DFT results

[DFT-r2SCAN] AsInN2Zr4 (P-6m2, no. 187): color coordinate L* = 77, a* (CIELAB colour) = 3, b* (CIELAB color) = 0.00, metric chroma C*ab = 3
[DFT-r2SCAN] GaIr2LaSn (P4/nmm, no. 129): enthalpy of formation = -0.72 eV per atom